Computed values

r2SCAN ΔSCF on r2SCAN+rVV10 geometries gives an F atom (bonded to Zr of the surface) of reacted SF4 (split into F3S (on O and Zr) and F (on Zr)) on clean m-ZrO₂(1̄11) (coverage 0.75 per nm²) (remark: not checked against measurements; other products may be lower) an E_B(F 1s) minus mean E_B of the 4 F bonded to S in gaseous SF₄ of -4.84 eV, a ΔE_IS(F 1s) relative to F bonded to S in gaseous SF₄, averaged over 4 such F atoms of -2.91 eV and a fluorine 1s shift, final-state (screening) part, relative to F bonded to S in gaseous SF₄, averaged over 4 such atoms of -1.93 eV. RPBE ΔSCF on r2SCAN+rVV10 geometries gives an F atom (bonded to S; F-S 1.57 Å; one of 2 alike) of intact adsorbed SF4 on Ir(111), with a quarter layer of O in fcc hollows (2×2) (coverage 0.98 per nm²) (remark: not checked against measurements; at best metastable, as a reacted form is lower) a ΔE_B(F 1s) + Φ(adsorbate-free surface), relative to gaseous SF₄ F bonded to S at 1.56 Å of -3.24 eV. PBEsol ΔSCF on r2SCAN+rVV10 geometries gives an F atom (bonded to Si; accepting an H bond from N) of intact adsorbed SiF4 on aminated m-HfO₂(001) surface with bridging NH₂ and bridging OH coverages of 3.8 and 3.8 nm⁻², respectively (coverage 0.95 per nm²) (remark: not checked against measurements; the surface is metastable, as it has a lower form) an E_B(F 1s) − E_B(F 1s, F bonded to Si in SiF₄ gas) of -3.75 eV. RPBE ΔSCF on r2SCAN+rVV10 geometries predicts that an F atom (bonded to 2 Pd of the surface) of reacted ClF3 (split into Cl (on Pd) and 3 × F (on Pd)) on clean Pd(111) surface (coverage 0.95 per nm²) (remark: not checked against measurements; other products may be lower) has a ΔE_B(F 1s) + Φ(adsorbate-free surface), relative to the average over 3 F bonded to Cl in gaseous ClF₃ of -5.98 eV. PBEsol ΔSCF on r2SCAN+rVV10 geometries gives an F atom (in C5HF6O2; bonded to C; one of 6 alike) of reacted hexafluoroacetylacetone (enol) (split into C5HF6O2 (on In) and H (on O)) on fluorinated bixbyite In₂O₃(111) surface (3.4 bridging F/nm²) (coverage 0.56 per nm²) (remark: not checked against measurements; other products may be lower) a ΔE_B(F 1s) vs. F bonded to C in gas-phase Hhfac, mean of 6 alike atoms of -0.95 eV. r2SCAN ΔSCF on r2SCAN+rVV10 geometries predicts that an F atom (bonded to Si of the surface; one of 2 alike) of reacted SF6 (split into F4S (with no bond to the surface) and 2 × F (on Si)) on F–Si(100)(2×1) with one Si–F bond per dimer atom (coverage 0.85 per nm²) (remark: not checked against measurements; other products may be lower) has an E_B(F 1s) − E_B(F 1s, F bonded to S in SF₆ gas) of -2.68 eV, a ΔBE_initial(F 1s) vs. F bonded to S in SF₆(g) of -0.47 eV and a final-state effect on the F 1s core-electron binding energy shift from F bonded to S in gaseous SF₆ of -2.21 eV. PBEsol ΔSCF on r2SCAN+rVV10 geometries predicts that an F atom (bonded to 3 Zn of the surface) of reacted MoF6 (split into F5MoO (with O from the slab, on Zn) and F (on Zn)) on bare wurtzite ZnO(10-10) (coverage 0.75 per nm²) (remark: not checked against measurements; other products may be lower) has an E_B(F 1s) − E_B(F 1s, F bonded to Mo in MoF₆ gas) of -2.87 eV. PBEsol ΔSCF on r2SCAN+rVV10 geometries predicts that an F atom (bonded to 3 Ta of the surface; one of 2 alike) of reacted WF6 (split into F4W (on Ta) and 2 × F (on Ta)) on clean Ta(110) surface (coverage 0.81 per nm²) (remark: not checked against measurements; other products may be lower) has a F 1s BE shift (after adding the work function of the surface without adsorbates, reference: F attached to W in WF₆ vapor) of -2.98 eV. r2SCAN ΔSCF on r2SCAN+rVV10 geometries gives an F atom (bonded to N; one of 3 alike) of intact adsorbed NF3 on bare β-Si3N4(0001) (coverage 0.67 per nm²) (remark: not checked against measurements; the surface is metastable, as it has a lower form; at best metastable, as a reacted form is lower; less sure, as electrons probably drifted into a level that the hole pulls down) an E_B(F 1s) − E_B(F 1s, F bonded to N in NF₃ gas) of -0.84 eV and a final-state effect on the F 1s core-electron binding energy shift from F bonded to N in gaseous NF₃ of -2.42 eV.